DFT results

- amorphous In-Ga-Zn-O (In:Ga:Zn = 1:1:2), O atom (neighbours Ga at 1.84 Å (which has 4 O), Ga at 1.88 Å (4 O), Zn at 1.95 Å (4 O)), defect-free, quenched sample 7, 1 eV broadening, energy scale calibrated to ZnO's measured peak: r2SCAN with half a core hole (remark: not checked against measurements; a learned potential made the glass) O K-edge absorption cross section at the 1st of 3 peaks 1.08 Mb, O K-edge XAS peak cross-section (peak 2 of 3) 1.21 Mb, photoabsorption cross-section σ at the 3rd of 3 O K-edge peaks 0.75 Mb
- elementary step Rh(CH2CHCH2)(CO)2(ads) + H(ads) → Rh(CO)2(ads) + CH3CHCH2(ads) on RhAl(110) (Al/Rh termination) precovered with 7.9 H atoms/nm², 1.01 nm² cell: harmonic transition-state theory on RPBE//rev-vdW-DF2 (remark: the barrier may be too low, as DFT didn't follow the whole path; DFT didn't follow the whole path; may be too fast, as any rise to the separated fragments isn't counted) log10 of the forward rate constant in s⁻¹ at 200 °C, per site at unit coverages 2.3, log10 of the forward rate constant in s⁻¹ at 300 °C, per site at unit coverages 4.2, log10 of the forward rate constant in s⁻¹ at 400 °C, per site at unit coverages 5.5
- H abstraction from adsorbed Hhfac, leaving hfac* and H*, on the (100) surface of Ir, Hhfac: hexafluoroacetylacetone (enol), hfac: hexafluoroacetylacetonate: harmonic transition-state theory on rev-vdW-DF2 (remark: this method missed its lab check on barriers) log₁₀ of the forward rate constant kf (s⁻¹) at 200 °C 6.1, log₁₀ of the forward rate constant kf (s⁻¹) at 300 °C 7.4, log₁₀ of the forward rate constant kf (s⁻¹) at 400 °C 8.3, log10 of the reverse reaction rate per site in s⁻¹ at unit coverages and 300 °C 4.7, log10 of the probability of reaction per surface impingement from the gas at 300 °C 0.0
- wurtzite Al0.75Sc0.25N with charge-compensating vacancies on 2.08% of cation sites and 2.08% of N sites, stress-free, one quasi-random Al35Sc12N47 cell, lowest unconstrained path found for polarization reversal in 48 formula units: PBEsol (remark: not checked against measurements) energy barrier for polarization reversal 52.1 meV per formula unit
- (101) surface of α-cristobalite SiO2 with 4.9 Q³ silanols/nm², band of the torsion of OH bonded to Zr (one mode per cell) at the reacting site after the step Zr-O-H* + HfCl4 → Zr-O-HfCl3* + HCl (earlier: ZrCl4 binds at O-H and loses Cl as HCl, then H2O replaces the grafted group's Cl with OH, releasing HCl (three times)), 1.6 nm² cell: r2SCAN+rVV10 (remark: not checked against measurements; the product may have lower forms; less sure, as it couples to atoms that were held) absolute IR intensity A per cell (E-field perpendicular to the surface) 7.7 km/mol
- amorphous In-Ga-Zn-O (In:Ga:Zn = 1:4:1), O atom (bonded to 3 Ga; 3.51 Å from the defect) at interstitial H (charge -1; as a hydroxyl; nearest metals Ga at 2.3 Å, Ga at 2.4 Å, Ga at 2.6 Å, Ga at 2.7 Å and Ga at 2.8 Å): r2SCAN (remark: such values missed their lab check; a learned potential made the glass; metals trap two of the electrons, and in HSE06 such forms are almost never as stable as charge +1; includes a lasting rearrangement of the glass) C_Q(¹⁷O) 3.53 MHz, asymmetry parameter of the nuclear quadrupole interaction 0.54
- interstitial O atom in the vicinity of the a-HfO2/a-InGa3Zn2O8 interface, 0.1 Å into the amorphous HfO2 from interface 2, bonded to 1 In + 2 O at charge +2, bonded to 2 Ga + 1 In + 1 Zn at charge -2: HSE06 (remark: one site in one model; the defect moves or rebonds away from this site; its depth differs with its charge; this method missed its lab check) isotropic 17O hyperfine parameter at the most spin-polarized atom in charge state +1 -54.7 MHz
- SrTiO3 (Pm-3m), (111) surface, cubic perovskite structure, 15.8 Å slab, with a stepped cut in a cell of 5.52 × 9.57 Å, for the Sr atom 0.27 Å below the outermost atom: r2SCAN (remark: in r2SCAN the structure is unstable, or nearly so, even before it's strained; may depend on the slab's thickness) Bader charge 1.65 e, minimum Sr-O distance 2.456 angstrom
- Na-doped tetragonal (P42/nmc) ZrO2 with Na on 6.25% of cation sites and compensating vacancies on 4.69% of O sites, stress-free, one quasi-random Zr30Na2O61 cell: r2SCAN+rVV10 (remark: not checked against measurements) smallest of the three pseudocubic lattice parameters 5.096 angstrom, length of the middle pseudocubic axis 5.097 angstrom, longest pseudocubic lattice parameter 5.152 angstrom
- m-hafnium oxide, nearest-neighbor La_{Hf}–W_{Hf} pair, in its lowest form at each charge: r2SCAN (remark: not checked against measurements) lowest eigenvalue of the elastic dipole tensor in charge state +1, with the Fermi level at the VBM (positive for lattice expansion) 5.0 eV, middle principal elastic dipole moment at charge +1, Fermi level at VBM (sign convention: positive expands the crystal) 15.4 eV, highest elastic dipole principal value for the defect with charge +1, Fermi level at the top of the valence band (expansion positive) 17.1 eV
- cyclo[C(CH2CH3)(SiCl2)CHCHCHCH]* → EtCp* + SiCl2* on Co/Si-terminated CoSi2(110): harmonic transition-state theory on rev-vdW-DF2 (remark: this method missed its lab check on barriers) log₁₀ of the forward rate constant kf (s⁻¹) at 200 °C 6.2, log₁₀ of the forward rate constant kf (s⁻¹) at 300 °C 7.6, log₁₀ of the forward rate constant kf (s⁻¹) at 400 °C 8.5, log10 of the reverse reaction rate per site in s⁻¹ at unit coverages and 300 °C 6.2
- SnS-type monolayer PbSnS2 with Sn and S in the upper half and Pb and S in the lower half, in a form with the polar displacement along the diagonal, on its own relaxed lattice: PBEsol (remark: not checked against measurements) relative energy E_rel with the polar configuration as reference 0.63 meV per 4-atom cell